DFT results

Crystal, Symmetry, Case, Theory, Remark, Result
bare Ru(0001), -, "bis(dimethylamino)dimethylsilane adsorbed, 1.01 nm² cell", transition-state theory on optB88-vdW//r2SCAN+rVV10, not checked against measurements, Arrhenius activation energy of molecular desorption (250 °C) 1.61 eV; log10 of the rate constant of molecular desorption in s⁻¹ (150 °C) 1.4; log10 of the rate constant of molecular desorption in s⁻¹ (250 °C) 5.0; log10 of the rate constant of molecular desorption in s⁻¹ (350 °C) 7.5; log10 of the rate constant of molecular desorption in s⁻¹ (450 °C) 9.3
amorphous Ga-Zn-O with Ga:Zn = 1:5, -, "O atom (bonded to 1 Ga and 3 Zn; 3.52 Å from the defect) at interstitial H (charge +1; as a hydroxyl; nearest metals Zn at 2.6 Å, Zn at 2.7 Å, Zn at 2.8 Å, Zn at 3.0 Å and Zn at 3.0 Å)", LAK on r2SCAN geometries, such values missed their lab check; a learned potential made the glass; includes a lasting rearrangement of the glass, quadrupole coupling C_Q of ¹⁷O 1.89 MHz
"aluminum (100) surface, bare before adsorption, with 12.6 × 10¹⁴ Cl atoms/cm² adsorbed", -, 1.27 nm² surface cell, r2SCAN+rVV10, "a rebuilt layer, which a real surface needn't reach", number of broken back bonds in the cell 39
gas-phase dissociative electron attachment e⁻ + BHMe → BH⁻ + CH3, -, -, B2GP-PLYP-D3(BJ)//ωB97X-D3(BJ), not checked against measurements, thermochemical threshold energy at 0 K 3.49 eV
hexagonal TaN, P-6m2, "randomly distributed substitutional H on N sites, concentration 6% on the nitrogen sublattice, 2.9 per 100 sites overall", LDA on PBEsol geometries, -, density of states at the Fermi level 0.24 states/(eV atom)
amorphous In-Ga-Zn oxide (In:Ga:Zn = 4:1:1), -, "Ga atom (bonded to 4 O; 3.68 Å from the defect) at interstitial H (charge -1; as a hydroxyl; nearest metals Zn at 2.5 Å, In at 2.8 Å, In at 2.8 Å, Ga at 3.0 Å and Ga at 3.1 Å)", LAK on r2SCAN geometries, "such values missed their lab check; a learned potential made the glass; it may ionize in a larger cell; metals trap two of the electrons, and in HSE06 such forms are almost never as stable as charge +1", quadrupole coupling C_Q of ⁷¹Ga 22.5 MHz
"a-InGaZnO4 (low density, 4.75 g/cc)", -, "Zn atom (bonded to 3 O and 1 H; to 4 O without the defect; 1.88 Å from the defect) at an O vacancy holding two H (charge 0; as two H on metals; the missing O was bonded to 2 In, 1 Ga and 1 Zn; nearest metals In at 2.0 Å, Ga at 2.3 Å, In at 2.5 Å, Zn at 2.5 Å and Zn at 3.4 Å)", LAK on r2SCAN geometries, such values missed their lab check; a learned potential made the glass, quadrupole coupling C_Q of ⁶⁷Zn 31.3 MHz
α-quartz SiO2, P3_221, "Si-site As next to Si-site Sn, in the q = +1 charge state", DFT (r2SCAN), such values missed their lab check, initial-state Si 2p binding-energy shift from the perfect crystal (one atom 4.2 Å from the defect's centre) 0.52 eV; initial-state Si 2p binding-energy shift from the perfect crystal (one atom 4.6 Å from the defect's centre) 1.14 eV; initial-state O 1s binding-energy shift from the perfect crystal (one atom 5.0 Å from the defect's centre) 0.81 eV
Cl at the Σ5 (001) twist grain boundary in fcc Ir, -, one solute atom per 0.74 nm², DFT (r2SCAN), not checked against measurements, free-surface segregation energy from a substitutional site in bulk Ir (negative if bound) (solute at its most stable site on either fracture surface) -6.64 eV
Ruddlesden-Popper Sr4Ti3O10 with 2 Al for Ti and 1 O vacancy in 2 formula units, -, "lowest arrangement found, stress-free, space group Amm2, the ideal Ruddlesden-Popper cell's axes a ≤ b", DFT-PBEsol, not checked against measurements, lattice constant a 3.838 Å; lattice constant b 3.838 Å; lattice constant c 28.032 Å; volume per formula unit 206.47 Å³; mean bond angle at the anions that join octahedra 172.2 degrees
hexagonal Ti, P6_3/mmc, "N interstitial, in 1 bar NH3 + 1 bar H2, provided no compound precipitates", PBEsol on rescaled r2SCAN geometries, "the same calculation in r2SCAN missed its lab check on heats of solution; beyond the dilute limit, so only a formal value", log10 of the solubility in N atoms per host atom (100 °C) 44.8; log10 of the solubility in N atoms per host atom (400 °C) 25.4; log10 of the solubility in N atoms per host atom (800 °C) 16.6
"InAs:Si (F-43m, N_Si = 6.6×10²⁰ cm⁻³, 3.7% of In sites)", -, "periodic dopant array, charge state q = 0, cell fixed to the undoped r2SCAN+rVV10 lattice, no SOC", LAK on r2SCAN geometries, not checked against measurements; the sampled k-points may miss some valleys, Fermi level above the conduction band edge (undoped host with as many electrons in jellium) 1.213 eV
Si3Ge (P-4m2) with In on 4.17% of the Si sites (1.5×10²¹ cm⁻³), -, "ordered alloy, periodic array of neutral dopants, site beside 2 Si and 2 Ge, at the undoped r2SCAN lattice, site symmetry mm2", DFT (r2SCAN), "the same calculation in HSE06 missed its lab check; another form is close in energy, and other methods may prefer it", change from spin-orbit coupling in the optical effective mass (undoped host with as many holes in rigid bands) 2 %
isolated Ni⁰–Nb⁰ atom pair, -, "head-on impact, CM-frame energies, lowest electronic state obtained", scalar-relativistic CCSD(T), "not checked against measurements; less sure, as one determinant describes the pair poorly", distance of closest approach (at 100 eV) 1.009 Å; distance of closest approach (at 300 eV) 0.801 Å
surface decomposition of SiCl2F2* to SiClF2* + Cl* on the Si termination of NiSi2(111), -, -, harmonic transition-state theory on r2SCAN+rVV10//rev-vdW-DF2, the same calculation in rev-vdW-DF2 missed its lab check on barriers, "log10 of the forward rate constant in s⁻¹ (200 °C) 4.4; log10 of the forward rate constant in s⁻¹ (300 °C) 5.8; log10 of the forward rate constant in s⁻¹ (400 °C) 6.7; log10 of the backward rate constant in s⁻¹ (300 °C, per site at unit coverages) -2.5; log10 of the reaction probability per collision from the gas (300 °C) -7.6"
hexagonal NbN, P-6m2, "bound H–vacancy pair, with the vacancy on the Nb site,, 2 Nb and 4 N around the hydrogen atom", DFT (r2SCAN), -, Bader charge of H -0.34 e; Bader volume of H 4.6 Å³
non-polar orthorhombic (Pbcn) HfO2 with Mn on 6.25% of the cation sites and compensating vacancies on 3.12% of the O sites, -, "stress-free, one quasi-random Hf30Mn2O62 cell", r2SCAN+rVV10, -, volume per cation site 36.08 Å³; net spin moment of the cell (from a start with parallel spins) 10 μB
As substituting for Si at the (211) twin boundary in C11b WSi2, -, "solute swapped for a Si atom 2.5 Å from the plane of the boundary, one per 0.85 nm² of boundary area", DFT (r2SCAN), not checked against measurements, segregation energy from a substitutional site in bulk WSi2 (negative if bound) -0.29 eV
gas-phase reaction SiH3(NiPr2) + H2O → SiH3(OH) + HNiPr2, -, -, PBE0-D3(BJ), not checked against measurements; the barrier from the reactants' complex may be much higher, "activation enthalpy at 298 K (one step, from separated reactants) 61.9 kJ/mol; activation entropy at 298 K and 1 bar (one step, from separated reactants) -171 J/(mol K)"
"Al adatom on Al3Nb(110) (D022 structure, Al-terminated)", -, "non-reconstructed surface, lowest-γ termination", RPBE + transition-state theory with r2SCAN vibrations, the same calculation in r2SCAN missed its lab check on pure metals' adatoms, "log10 of the defect's own diffusion coefficient in cm²/s at 300 °C (across [-110]) -9.8; log10 of the surface mass-transport diffusivity δD in cm³/s at 100 °C (across [-110], stoichiometric crystal) -29.1; log10 of the surface mass-transport diffusivity δD in cm³/s at 300 °C (across [-110], stoichiometric crystal) -22.0; log10 of the surface mass-transport diffusivity δD in cm³/s at 400 °C (across [-110], stoichiometric crystal) -20.0"
clean GaN(10-10) surface, -, "O atom (bonded to C, and to Ga of the surface) of intact adsorbed acetic acid, coverage = 1.01/nm2", PBEsol ΔSCF on r2SCAN+rVV10 geometries, "not checked against measurements; at best metastable, as a reacted form is lower", core-level O 1s binding-energy shift (relative to O bonded to C in gaseous AcOH) -2.90 eV
F dopant at the O site of amorphous Ga-Zn-O with cation ratio Ga:Zn = 2:1, -, "relative to half a molecule each of F2 and O2, electron chemical potential at the CBM, O site with original nearest neighbours Ga at 1.81, 1.88 Å and Zn at 1.99 Å", HSE06 (relaxed in HSE06), a learned potential made the glass; not checked against measurements; one site in one model, formation energy (charge +1) 0.20 eV; formation energy (charge -1) 0.20 eV
an O vacancy near the interface of amorphous Al2O3 on amorphous SiO2, -, "3.7 Å into the amorphous Al2O3 from interface 1, at a site bonded to 3 Al", DFT (r2SCAN), one site in one model; includes a wider rearrangement of the stack; not converged with the cell's size; a lower structure may be missing; the same calculation in HSE06 missed its lab check, effective correlation energy U (charge +1) -1.67 eV
chlorine segregated at the Ir(111)∥TiN(001) coincidence interface, -, "one impurity atom per 1.02 nm², near-coincidence match of 16:11 surface cells, in-plane rotation 4.3°, misfit accommodated by straining TiN 3.6% and 0.3%", RPBE, "not checked against measurements; an idealized interface, with no sites tried inside the TiN", segregation energy from a substitutional site in bulk Ir (negative if bound) (most stable site) -2.23 eV